{"compound": "TiSi(010)/Si(110) interface with interstitial F", "system": "0.8×10¹⁴ atoms/cm²", "method": "r²SCAN", "remark": "another sort of site lies lower; an idealized interface; this method failed its lab check", "shift of the electron barrier (doped less clean) [eV]": 0.05}
{"compound": "Ge in place of Si at the interface of ZrSi(001) on Si(111)", "system": "1.95×10¹⁴ per cm²", "method": "HSE06", "remark": "an idealized interface; the same calculation in r2SCAN failed its lab check", "shift of the electron barrier (doped less clean) [eV]": -0.01}
{"compound": "Si(001)/NiSi(001) heterointerface with In atoms occupying Si sites", "system": "0.56×10¹⁴ atoms/cm²", "method": "r²SCAN", "remark": "an idealized interface; this method failed its lab check", "shift of the electron barrier (doped less clean) [eV]": -0.02}
{"compound": "C54-TiSi₂(311)/Si(111) interface with Ni substituted for Ti", "system": "1.3×10¹⁴ atoms/cm²", "method": "r²SCAN", "remark": "another sort of site lies lower; an idealized interface; this method failed its lab check", "shift of the electron barrier (doped less clean) [eV]": 0.03}
{"compound": "Si(001)/PtSi(001) heterointerface with B atoms occupying Si sites", "system": "0.84×10¹⁴ atoms/cm²", "method": "r²SCAN", "remark": "another sort of site lies lower; the Fermi level reaches a band edge; an idealized interface; this method failed its lab check", "shift of the electron barrier (doped less clean) [eV]": 0.01}
{"compound": "In in place of Si at the interface of Er3Si5(0001) on Si(111)", "system": "1.3×10¹⁴ per cm²", "method": "r²SCAN", "remark": "an idealized interface; this method failed its lab check", "shift of the electron barrier (doped less clean) [eV]": 0.19}
{"compound": "Zn substituting for Ga at the Pd(001)/GaN(0001) interface", "system": "0.71×10¹⁴ atoms/cm²", "method": "r²SCAN", "remark": "an idealized interface; this method failed its lab check on Si and Ge", "shift of the electron barrier (doped less clean) [eV]": 0.05}
{"compound": "In in place of Si at the interface of MoSi2(001) on Si(110)", "system": "1.59×10¹⁴ per cm²", "method": "r²SCAN", "remark": "an idealized interface; this method failed its lab check", "shift of the electron barrier (doped less clean) [eV]": 0.02}
{"compound": "Si(001)/CoSi₂(001) heterointerface of the sevenfold type with As atoms occupying Si sites", "system": "0.84×10¹⁴ atoms/cm²", "method": "r²SCAN", "remark": "an idealized interface; this method failed its lab check", "shift of the electron barrier (doped less clean) [eV]": -0.22}
{"compound": "germanium replacing silicon at the interface between type-A CoSi₂(111) and Si(111)", "system": "0.65×10¹⁴ atoms/cm²", "method": "r²SCAN", "remark": "an idealized interface; this method failed its lab check", "shift of the electron barrier (doped less clean) [eV]": 0.00}
{"compound": "Pd-for-W substitution at the WSi₂/Si interface, WSi₂(110) ∥ Si(111)", "system": "1.95×10¹⁴ atoms/cm²", "method": "r²SCAN", "remark": "another sort of site lies lower; an idealized interface; this method failed its lab check", "shift of the electron barrier (doped less clean) [eV]": 0.00}
{"compound": "Pt-for-Ti substitution at the TiGe₂/Ge interface, TiGe₂(010) ∥ Ge(001)", "system": "1.24×10¹⁴ atoms/cm²", "method": "r²SCAN", "remark": "another sort of site lies lower; the Fermi level reaches a band edge; an idealized interface; this method failed its lab check", "shift of the electron barrier (doped less clean) [eV]": 0.02}
{"compound": "substitutional Sn on the Ge site at the NiGe(101)/Ge(111) interface", "system": "1.79×10¹⁴ atoms/cm²", "method": "HSE06", "remark": "a coarse k-mesh; an idealized interface; the same calculation in r2SCAN failed its lab check", "shift of the electron barrier (doped less clean) [eV]": -0.01}
{"compound": "C49-TiSi₂(131)/Si(111):P_Si, interface site", "system": "1.3×10¹⁴ atoms/cm²", "method": "HSE06", "remark": "an idealized interface; the same calculation in r2SCAN failed its lab check", "shift of the electron barrier (doped less clean) [eV]": -0.22}
{"compound": "substitutional Sn on the Ge site at the TiGe₂(010)/Ge(001) interface", "system": "1.24×10¹⁴ atoms/cm²", "method": "HSE06", "remark": "an idealized interface; the same calculation in r2SCAN failed its lab check", "shift of the electron barrier (doped less clean) [eV]": 0.03}
{"compound": "NiSi(100)/Si(111) interface with interstitial H", "system": "0.65×10¹⁴ atoms/cm²", "method": "r²SCAN", "remark": "an idealized interface; this method failed its lab check", "shift of the electron barrier (doped less clean) [eV]": 0.00}